Relaxed structures from a DFT study of Rh on In's site in InP (F-43m)

They can include metastable forms and reference structures, such as a clean host or a free molecule. Learned potentials proposed many of the starting structures, and made any amorphous part.

A periodic cell (In127P128Rh, net moment 2 μB), relaxed in HSE06:
256
Lattice="-11.8044 11.8044 11.8044 11.8044 -11.8044 11.8044 11.8044 11.8044 -11.8044" pbc="T T T"
P 10.42 13.074 -10.42
In 11.809 8.948 -8.899
In 8.848 11.795 -8.848
P 7.374 7.383 -7.374
P 13.269 7.43 -7.413
P 10.321 10.336 -7.361
P 7.375 13.277 -7.376
In 5.9 5.901 -5.901
In 11.805 5.934 -5.926
In 8.848 8.853 -5.893
In 5.897 11.802 -5.897
In 8.853 14.75 -5.902
P 7.376 4.425 -4.426
P 13.275 4.446 -4.443
P 4.417 7.362 -4.418
P 10.328 7.381 -4.422
P 7.369 10.326 -4.418
P 4.422 13.284 -4.422
P 10.325 13.279 -4.417
In 14.754 5.905 -2.953
In 2.944 5.875 -2.944
In 8.851 5.9 -2.95
In 5.893 8.844 -2.946
In 11.803 8.856 -2.945
In 2.947 11.804 -2.947
In 8.845 11.805 -2.944
In 5.894 14.765 -2.947
In 2.94 17.739 -2.941
P 4.391 4.374 -1.465
P 10.331 4.427 -1.477
P 16.226 4.424 -1.476
P 1.471 7.359 -1.471
P 7.36 7.359 -1.471
P 13.281 7.378 -1.473
P 4.419 10.323 -1.473
P 10.321 10.326 -1.47
P 1.473 13.285 -1.474
P 7.367 13.285 -1.472
P 4.416 16.25 -1.475
P 1.466 19.231 -1.467
Rh -0.001 0 0
In 5.914 0 0
In 11.804 0 0
In 17.694 0 0
In 2.905 2.857 -0.005
In 8.859 2.949 0.001
In 14.749 2.949 -0.001
In 20.703 2.857 0.006
In -0.001 5.87 0
In 5.878 5.871 -0.001
In 11.804 5.902 0
In 17.73 5.871 0.001
In 2.944 8.841 0
In 8.84 8.844 -0.001
In -0.001 11.805 0
In 5.892 11.805 0
In 2.944 14.768 0
In 8.84 14.765 0.001
In -0.001 17.739 0
P 1.383 -1.269 1.384
P 7.387 -1.474 1.479
P 13.274 -1.478 1.483
P 19.165 -1.468 1.483
P 4.443 1.468 1.484
P 10.333 1.478 1.483
P 16.221 1.475 1.479
P 1.467 4.378 1.467
P 7.382 4.424 1.476
P 13.277 4.427 1.477
P 19.217 4.374 1.465
P -1.472 7.359 1.472
P 4.416 7.36 1.475
P 10.327 7.378 1.473
P 16.248 7.359 1.471
P 1.473 10.324 1.474
P 7.367 10.324 1.473
P -1.474 13.285 1.474
P 4.419 13.286 1.473
P 10.321 13.283 1.471
P 1.471 16.25 1.472
P -1.468 19.231 1.467
In -0.006 2.857 2.906
In -2.945 5.875 2.944
In 2.94 5.87 2.941
In -0.001 8.841 2.945
In 5.894 8.844 2.948
In 11.805 8.856 2.945
In -2.948 11.805 2.948
In 2.947 11.805 2.948
In 8.845 11.804 2.945
In 0 14.768 2.945
In 5.893 14.765 2.946
In -2.941 17.739 2.941
In 2.943 17.734 2.944
In 11.805 -2.96 2.964
In 17.697 -2.951 2.956
In 5.902 -2.945 2.951
In 2.955 0.01 2.956
In 8.859 -0.001 2.959
In 14.748 0.001 2.959
In 17.706 2.945 2.951
In 5.91 2.952 2.956
In 11.803 2.961 2.964
In 8.854 5.905 2.953
In 14.757 5.9 2.95
P 7.376 -4.425 4.426
P 13.275 -4.446 4.444
P 4.428 -1.473 4.429
P 10.331 -1.48 4.437
P 16.222 -1.479 4.435
P 1.483 1.468 4.444
P 7.386 1.479 4.435
P 13.276 1.48 4.437
P -1.466 4.374 4.392
P 4.43 4.422 4.43
P 10.333 4.446 4.444
P 16.232 4.425 4.426
P -4.418 7.362 4.418
P 1.474 7.36 4.417
P 7.378 7.38 4.428
P 13.28 7.38 4.422
P -1.473 10.324 4.419
P 4.422 10.325 4.423
P 10.325 10.33 4.417
P -4.423 13.284 4.423
P 1.472 13.286 4.419
P 7.369 13.283 4.418
P -1.476 16.25 4.417
P 4.417 16.247 4.418
In 5.9 -5.9 5.901
In 8.856 -2.961 5.91
In 14.75 -2.96 5.911
In 2.95 -2.945 5.903
In -0.001 0 5.915
In 5.906 0.003 5.907
In 11.804 0 5.912
In 2.955 2.952 5.911
In 8.858 2.961 5.911
In 14.751 2.961 5.91
In -5.901 5.9 5.901
In -0.001 5.871 5.879
In 5.903 5.904 5.904
In 11.803 5.934 5.926
In -2.947 8.844 5.893
In 2.947 8.844 5.894
In 8.853 8.859 5.902
In -5.898 11.802 5.898
In -0.001 11.805 5.893
In 5.897 11.807 5.898
In -2.948 14.765 5.894
In 2.946 14.765 5.893
In 8.848 14.756 5.893
P 4.426 -4.425 7.377
P 10.329 -4.445 7.388
P 1.478 -1.474 7.387
P 7.381 -1.479 7.382
P 13.277 -1.481 7.385
P 4.434 1.479 7.387
P 10.331 1.481 7.385
P -4.427 4.425 7.377
P 1.476 4.424 7.382
P 7.386 4.443 7.387
P 13.279 4.445 7.388
P -7.375 7.383 7.374
P -1.472 7.359 7.361
P 4.427 7.38 7.378
P 10.339 7.43 7.413
P -4.418 10.326 7.369
P 1.472 10.324 7.368
P 7.375 10.332 7.376
P -7.376 13.278 7.376
P -1.473 13.285 7.368
P 4.417 13.283 7.369
P 10.32 13.273 7.361
P 7.374 16.226 7.374
In -0.002 8.844 8.841
In -5.894 8.853 8.849
In -8.849 11.795 8.848
In -2.945 11.805 8.846
In 2.944 11.804 8.846
In 8.848 11.814 8.848
In 0.001 14.765 8.841
In 5.893 14.756 8.849
In 8.863 -5.934 8.864
In 5.91 -2.961 8.857
In 11.804 -2.963 8.859
In 2.958 -0.001 8.86
In 8.856 0 8.857
In 0 2.949 8.859
In 5.911 2.961 8.858
In 11.804 2.963 8.859
In -2.951 5.9 8.852
In 2.952 5.905 8.854
In 8.86 5.929 8.86
In 5.901 8.859 8.854
In 11.799 8.948 8.899
In -5.902 14.75 8.854
P 10.337 -7.427 10.337
P 7.387 -4.445 10.329
P 4.436 -1.48 10.332
P 10.33 -1.48 10.331
P 1.483 1.478 10.334
P 7.385 1.481 10.332
P -1.478 4.427 10.331
P 4.443 4.446 10.333
P 10.332 4.446 10.333
P -4.423 7.381 10.328
P 1.473 7.378 10.327
P 7.412 7.43 10.339
P -7.361 10.336 10.321
P -1.471 10.327 10.321
P 4.417 10.33 10.326
P -4.418 13.279 10.326
P 1.47 13.283 10.321
P 7.361 13.273 10.321
P 10.42 10.535 10.42
P -10.421 13.074 10.421
In 2.963 -2.96 11.806
In 8.859 -2.963 11.805
In -0.001 0 11.804
In 5.911 0 11.804
In 2.963 2.961 11.803
In 8.859 2.963 11.804
In -5.926 5.934 11.805
In -0.001 5.902 11.804
In 5.925 5.934 11.804
In -8.9 8.948 11.81
In -2.946 8.856 11.804
In 2.945 8.856 11.805
In 8.899 8.948 11.799
P 1.483 -1.478 13.275
P 7.385 -1.481 13.277
P 4.436 1.48 13.277
P -4.444 4.446 13.276
P 1.477 4.427 13.278
P 7.387 4.445 13.279
P -7.414 7.43 13.27
P -1.474 7.378 13.282
P 4.422 7.381 13.281
In 2.958 0.001 14.749
In -0.001 2.949 14.75
In 5.911 -2.96 14.751
In 5.91 2.961 14.752
In -2.953 5.905 14.754
In 2.95 5.9 14.757
P 4.435 -1.478 16.222
P 1.478 1.475 16.222
P -1.477 4.424 16.226
P 4.426 4.425 16.232
In 2.955 -2.951 17.698
In -0.001 0 17.694
In 2.95 2.945 17.706
In 0 5.871 17.73
P 1.483 -1.468 19.165
P 1.465 4.374 19.217
In 0.005 2.857 20.704

A periodic cell (In127P128Rh, charge -1, net moment 3 μB), relaxed in HSE06:
256
Lattice="-11.8044 11.8044 11.8044 11.8044 -11.8044 11.8044 11.8044 11.8044 -11.8044" pbc="T T T"
In 11.831 8.904 -8.904
In 8.903 11.831 -8.903
P 7.379 7.38 -7.38
P 13.274 7.396 -7.396
P 10.332 10.332 -7.392
P 7.395 13.273 -7.396
In 5.904 5.905 -5.905
In 11.808 5.916 -5.916
In 8.862 8.862 -5.916
In 5.915 11.808 -5.915
P 7.375 4.426 -4.426
P 13.279 4.433 -4.432
P 4.425 7.375 -4.426
P 10.328 7.38 -4.431
P 7.38 10.328 -4.431
P 4.432 13.279 -4.432
In 5.892 2.951 -2.95
In 11.805 2.955 -2.955
In 2.95 5.892 -2.95
In 8.853 5.904 -2.955
In 14.758 5.901 -2.952
In 5.904 8.853 -2.955
In 11.806 8.855 -2.955
In 2.954 11.806 -2.954
In 8.855 11.806 -2.956
In 5.901 14.759 -2.952
In 17.719 2.943 -2.942
In 2.942 17.72 -2.943
P 7.373 1.475 -1.475
P 13.28 1.477 -1.477
P 19.196 1.473 -1.473
P 4.409 4.409 -1.469
P 10.328 4.427 -1.477
P 16.234 4.424 -1.476
P 1.475 7.373 -1.475
P 7.372 7.372 -1.475
P 13.28 7.377 -1.476
P 4.427 10.328 -1.477
P 10.328 10.328 -1.476
P 1.477 13.28 -1.477
P 7.377 13.281 -1.477
P 4.424 16.234 -1.477
P 1.473 19.196 -1.473
P 1.368 1.369 -1.368
Rh -0.001 0 -0.001
In 5.886 0 0
In 11.804 0 0
In 17.722 0 0
In 2.902 2.902 -0.025
In 8.849 2.95 -0.002
In 14.759 2.95 0.001
In 0 5.886 0
In 5.889 5.89 -0.003
In 11.804 5.902 0
In 2.95 8.849 -0.002
In 8.85 8.85 -0.002
In 0 11.804 0
In 5.902 11.804 0
In 2.95 14.76 0.001
In 0 17.723 0
P 1.369 -1.367 1.368
P -1.368 1.369 1.369
P 7.373 -1.475 1.475
P 13.28 -1.477 1.477
P 19.196 -1.472 1.473
P 4.413 1.473 1.474
P 10.328 1.477 1.477
P 16.235 1.475 1.474
P 1.473 4.414 1.473
P 7.374 4.425 1.476
P 13.28 4.427 1.476
P -1.475 7.373 1.475
P 4.424 7.375 1.476
P 10.328 7.378 1.476
P 1.476 10.328 1.477
P 7.377 10.328 1.476
P -1.477 13.281 1.477
P 4.427 13.281 1.476
P 1.475 16.235 1.474
P -1.472 19.196 1.472
In 17.72 -2.942 2.942
In 2.902 -0.025 2.902
In 14.76 0.002 2.95
In -0.025 2.902 2.902
In 5.889 2.943 2.943
In 2.943 5.89 2.943
In 0.001 14.76 2.95
In -2.942 17.72 2.942
In 5.892 -2.95 2.951
In 11.806 -2.954 2.954
In 8.849 -0.001 2.95
In 11.803 2.954 2.954
In 17.716 2.95 2.95
In -2.95 5.892 2.951
In 8.85 5.901 2.952
In 14.756 5.904 2.954
In -0.002 8.849 2.95
In 5.901 8.85 2.951
In 11.802 8.855 2.955
In -2.954 11.806 2.954
In 2.954 11.803 2.954
In 8.854 11.803 2.955
In 5.903 14.756 2.954
In 2.95 17.716 2.95
P 7.375 -4.426 4.426
P 13.279 -4.432 4.432
P 4.409 -1.468 4.41
P 10.328 -1.476 4.427
P 16.234 -1.476 4.424
P 1.474 1.474 4.414
P 7.374 1.476 4.425
P 13.281 1.476 4.427
P -1.468 4.41 4.409
P 4.425 4.426 4.425
P 10.329 4.432 4.432
P 16.234 4.426 4.425
P -4.426 7.375 4.426
P 1.476 7.375 4.425
P 7.379 7.379 4.429
P 13.28 7.38 4.43
P -1.477 10.328 4.427
P 4.432 10.33 4.432
P 10.329 10.33 4.431
P -4.432 13.279 4.432
P 1.476 13.281 4.427
P 7.38 13.281 4.43
P -1.476 16.235 4.424
P 4.425 16.234 4.426
In 5.904 -5.904 5.905
In 11.807 -5.915 5.915
In 2.95 -2.95 5.892
In 8.853 -2.955 5.904
In 14.759 -2.952 5.901
In 0 0 5.886
In 5.89 -0.003 5.89
In 11.804 0 5.902
In 2.943 2.943 5.89
In -2.95 2.951 5.892
In 8.85 2.952 5.901
In 14.756 2.954 5.903
In -5.905 5.904 5.905
In -0.004 5.89 5.89
In 5.9 5.9 5.9
In 11.801 5.915 5.915
In -2.955 8.853 5.904
In 2.951 8.85 5.901
In 8.854 8.854 5.912
In -5.915 11.808 5.915
In -0.001 11.805 5.902
In 5.914 11.801 5.914
In -2.952 14.759 5.901
In 2.954 14.756 5.903
P 7.379 -7.379 7.38
P 13.273 -7.396 7.396
P 4.425 -4.425 7.375
P 10.328 -4.43 7.381
P 1.475 -1.475 7.373
P 7.372 -1.475 7.373
P 13.281 -1.476 7.377
P -1.475 1.475 7.373
P 4.425 1.477 7.375
P 10.328 1.476 7.377
P -4.426 4.426 7.375
P 1.476 4.425 7.375
P 7.379 4.429 7.379
P 13.281 4.43 7.38
P -7.38 7.379 7.379
P -1.475 7.373 7.373
P 4.429 7.379 7.379
P 10.335 7.395 7.395
P -4.431 10.328 7.38
P 1.476 10.328 7.378
P 7.395 10.336 7.395
P -7.396 13.273 7.395
P -1.477 13.281 7.377
P 4.43 13.281 7.38
In 2.95 -0.001 8.849
In -0.002 2.95 8.849
In 11.83 -8.903 8.903
In 8.862 -5.916 8.862
In 5.903 -2.954 8.853
In 11.806 -2.955 8.855
In 8.85 -0.001 8.851
In 5.901 2.952 8.85
In 11.803 2.955 8.854
In -2.955 5.904 8.853
In 2.952 5.901 8.85
In 8.854 5.912 8.854
In -5.916 8.862 8.862
In -0.002 8.851 8.851
In 5.912 8.854 8.854
In 11.779 8.903 8.902
In -8.903 11.83 8.903
In -2.956 11.806 8.855
In 2.955 11.803 8.855
In 8.902 11.779 8.902
P 10.332 -7.392 10.332
P 7.38 -4.43 10.328
P 4.427 -1.476 10.328
P 10.328 -1.476 10.328
P 1.477 1.477 10.328
P 7.377 1.476 10.328
P -1.477 4.427 10.328
P 4.432 4.432 10.33
P 10.33 4.431 10.329
P -4.431 7.38 10.328
P 1.476 7.378 10.328
P 7.395 7.395 10.335
P -7.391 10.332 10.331
P -1.477 10.328 10.328
P 4.431 10.33 10.329
P 10.435 10.435 10.435
In 8.903 -8.903 11.83
In 5.915 -5.915 11.808
In 2.954 -2.954 11.806
In 8.854 -2.955 11.806
In 0 0 11.804
In 5.902 0 11.805
In -2.954 2.954 11.805
In 2.954 2.954 11.803
In 8.855 2.956 11.803
In -5.915 5.915 11.808
In 0 5.902 11.805
In 5.915 5.915 11.801
In -8.903 8.904 11.83
In -2.956 8.855 11.806
In 2.955 8.855 11.803
In 8.902 8.903 11.779
P 7.396 -7.395 13.273
P 4.432 -4.432 13.279
P 1.476 -1.476 13.28
P 7.377 -1.476 13.281
P -1.477 1.477 13.28
P 4.427 1.477 13.281
P -4.432 4.432 13.279
P 1.476 4.427 13.281
P 7.38 4.43 13.281
P -7.396 7.396 13.273
P -1.477 7.378 13.281
P 4.43 7.38 13.281
In 5.901 -2.952 14.759
In 2.95 0.002 14.76
In 0.001 2.95 14.76
In 5.903 2.955 14.756
In -2.952 5.901 14.759
In 2.954 5.904 14.756
P 4.424 -1.476 16.234
P 1.474 1.475 16.236
P -1.477 4.424 16.235
P 4.425 4.426 16.234
In 2.942 -2.942 17.72
In 0 0 17.722
In -2.943 2.943 17.72
In 2.95 2.95 17.717
P 1.473 -1.473 19.195
P -1.473 1.473 19.196

A periodic cell (In127P128Rh, charge +1, net moment 1 μB), relaxed in DD-r2SCAN (10.3% exact exchange):
256
Lattice="-11.784 11.784 11.784 11.784 -11.784 11.784 11.784 11.784 -11.784" pbc="T T T"
P 13.25 10.303 -10.302
In 8.902 11.827 -8.804
P 10.316 10.294 -7.353
P 7.372 13.259 -7.367
In 17.672 5.892 -5.894
In 8.83 8.824 -5.881
In 14.725 8.832 -5.892
In 5.895 11.78 -5.888
In 11.767 11.76 -5.868
P 7.347 4.416 -4.404
P 13.259 4.415 -4.413
P 4.417 7.364 -4.419
P 10.308 7.357 -4.413
P 7.364 10.307 -4.415
P 13.261 10.304 -4.412
P 10.316 13.245 -4.402
P 4.424 13.26 -4.424
In 5.92 14.728 -2.971
In 2.952 17.675 -2.953
In 5.868 2.943 -2.927
In 11.782 2.945 -2.941
In 17.704 2.948 -2.921
In 8.83 5.886 -2.939
In 14.732 5.889 -2.944
In 5.887 8.834 -2.942
In 11.778 8.831 -2.938
In 2.948 11.787 -2.948
In 8.83 11.774 -2.932
P 7.354 1.471 -1.467
P 13.257 1.471 -1.471
P 10.307 4.416 -1.469
P 16.208 4.416 -1.468
P 7.355 7.359 -1.467
P 13.259 7.362 -1.469
P 4.417 10.312 -1.472
P 10.308 10.305 -1.464
P 7.366 13.258 -1.469
P 4.438 16.201 -1.493
P 1.474 19.147 -1.474
P 19.202 1.487 -1.428
P 4.378 4.417 -1.442
In 0.033 0.046 0.046
In 5.874 0.004 0.004
In 17.694 0.01 0.01
In 2.889 2.945 0.032
In 8.834 2.943 0.002
In 14.729 2.945 0.002
In 5.881 5.887 0.006
In 11.781 5.89 0.002
In 2.941 8.844 0
In 8.83 8.831 0.006
In 5.888 11.784 0.002
In 11.783 11.779 0.009
In 2.956 14.731 -0.013
In 2.948 20.617 -0.004
P 7.354 -1.467 1.471
P 13.257 -1.472 1.471
P 19.202 -1.428 1.487
P 4.387 1.484 1.484
P 10.31 1.468 1.469
P 16.207 1.474 1.474
P 7.358 4.417 1.476
P 13.256 4.418 1.474
P 4.378 7.334 1.475
P 10.307 7.361 1.476
P 1.473 10.321 1.471
P 7.347 10.296 1.476
P 13.258 10.305 1.477
P 4.418 13.26 1.472
P 10.307 13.252 1.478
P 1.477 16.198 1.466
P -1.472 19.141 1.472
P 4.416 19.147 1.471
P 1.278 4.341 1.551
P -1.298 1.652 1.651
In 5.868 -2.927 2.943
In 11.782 -2.941 2.945
In 17.704 -2.921 2.949
In 2.889 0.032 2.945
In 8.834 0.002 2.943
In 14.729 0.002 2.945
Rh 0.074 2.946 2.946
In 5.884 2.946 2.946
In 11.781 2.946 2.946
In 17.677 2.946 2.946
In -2.882 5.849 2.913
In 2.889 5.86 2.947
In 8.834 5.89 2.949
In 14.729 5.89 2.948
In 5.868 8.819 2.95
In 11.782 8.833 2.947
In -0.003 8.856 2.941
In -2.946 11.791 2.946
In 2.945 11.791 2.948
In 8.828 11.774 2.946
In 0.001 14.73 2.946
In 5.891 14.73 2.946
In -2.946 17.669 2.946
In 2.945 17.669 2.944
In -0.003 20.604 2.951
P -1.298 4.241 4.241
P 1.279 1.551 4.342
P 7.347 -4.404 4.416
P 13.259 -4.413 4.415
P 10.307 -1.469 4.416
P 16.208 -1.468 4.416
P 4.378 -1.442 4.417
P 7.358 1.475 4.417
P 13.256 1.474 4.418
P 4.387 4.408 4.409
P 10.31 4.424 4.424
P 16.207 4.418 4.418
P -4.366 7.32 4.405
P 1.466 7.373 4.411
P 7.354 7.359 4.421
P 13.257 7.364 4.421
P -1.473 10.319 4.42
P 4.416 10.313 4.421
P 10.306 10.305 4.418
P -4.421 13.259 4.422
P 1.477 13.262 4.427
P 7.363 13.254 4.417
P -1.477 16.198 4.424
P 4.418 16.2 4.421
P -4.418 19.145 4.418
P 1.473 19.139 4.422
In -2.882 2.912 5.849
In 0.033 5.846 5.846
In 17.672 -5.894 5.893
In 8.83 -2.939 5.886
In 14.732 -2.944 5.889
In 5.881 0.005 5.887
In 11.781 0.002 5.89
In 2.889 2.947 5.86
In 8.834 2.949 5.89
In 14.729 2.947 5.89
In -5.874 5.882 5.882
In 5.874 5.888 5.888
In 11.781 5.901 5.901
In -2.937 8.83 5.883
In 2.948 8.843 5.897
In 8.832 8.837 5.895
In -5.889 11.779 5.891
In 0 11.791 5.897
In 5.895 11.785 5.898
In 11.784 11.779 5.885
In -2.956 14.73 5.903
In 2.956 14.729 5.905
In -0.001 17.668 5.897
P 4.378 1.475 7.334
P -4.366 4.405 7.32
P -1.462 7.32 7.32
P 4.418 -4.42 7.365
P 10.308 -4.413 7.357
P 7.355 -1.467 7.359
P 13.259 -1.47 7.362
P 10.307 1.476 7.361
P 1.466 4.411 7.373
P 7.354 4.421 7.36
P 13.257 4.421 7.364
P -7.35 7.356 7.356
P 4.416 7.367 7.367
P 10.31 7.382 7.382
P -4.413 10.301 7.359
P 1.474 10.313 7.367
P 7.371 10.317 7.376
P -1.478 13.258 7.371
P 4.438 13.259 7.385
In 8.83 -5.882 8.824
In 14.725 -5.892 8.832
In 5.887 -2.942 8.834
In 11.778 -2.939 8.831
In 2.941 0 8.844
In 8.83 0.006 8.831
In 5.868 2.949 8.819
In 11.782 2.947 8.834
In -2.937 5.883 8.831
In 2.948 5.896 8.843
In 8.832 5.895 8.837
In -5.889 8.834 8.834
In 0.003 8.816 8.816
In 5.895 8.842 8.842
In -2.952 11.781 8.839
In 2.952 11.785 8.845
In 8.847 11.793 8.846
In -0.003 2.941 8.856
In 11.787 8.86 8.86
P 13.25 -10.303 10.303
P 10.316 -7.353 10.294
P 7.364 -4.415 10.307
P 13.261 -4.412 10.304
P 4.418 -1.472 10.312
P 10.308 -1.465 10.305
P 1.473 1.471 10.321
P 7.347 1.476 10.296
P 13.259 1.477 10.305
P -1.472 4.42 10.319
P 4.416 4.421 10.313
P 10.306 4.418 10.305
P -4.413 7.359 10.301
P 1.474 7.367 10.313
P 7.371 7.375 10.317
P -7.368 10.309 10.309
P -1.474 10.295 10.295
P 4.434 10.32 10.32
P 10.322 10.356 10.356
In 8.902 -8.804 11.827
In 5.895 -5.888 11.78
In 11.767 -5.868 11.76
In 2.948 -2.948 11.787
In 8.83 -2.932 11.774
In 5.888 0.002 11.784
In 11.783 0.008 11.779
In -2.946 2.946 11.792
In 2.945 2.948 11.791
In 8.828 2.946 11.774
In -5.889 5.891 11.779
In 0 5.897 11.791
In 5.895 5.897 11.785
In 11.784 5.885 11.78
In -2.952 8.839 11.781
In 2.952 8.845 11.785
In 8.847 8.846 11.793
In -0.003 11.775 11.775
P 10.316 -4.402 13.245
P 7.372 -7.367 13.259
P 4.424 -4.424 13.26
P 7.366 -1.469 13.259
P 4.418 1.472 13.26
P 10.307 1.478 13.252
P -4.421 4.422 13.259
P 1.477 4.427 13.262
P 7.363 4.417 13.255
P -1.478 7.371 13.258
P 4.438 7.385 13.259
In 5.92 -2.971 14.728
In 2.956 -0.013 14.732
In 0.001 2.946 14.73
In 5.891 2.946 14.73
In -2.956 5.902 14.73
In 2.956 5.905 14.729
P 4.438 -1.493 16.201
P 1.477 1.465 16.198
P -1.477 4.424 16.198
P 4.418 4.42 16.2
In 2.952 -2.953 17.675
In -2.946 2.946 17.669
In 2.945 2.944 17.669
In -0.001 5.897 17.668
P 1.474 -1.475 19.148
P -1.473 1.472 19.141
P 4.416 1.471 19.147
P -4.418 4.418 19.145
P 1.473 4.421 19.139
In 2.948 -0.005 20.617
In -0.003 2.951 20.604
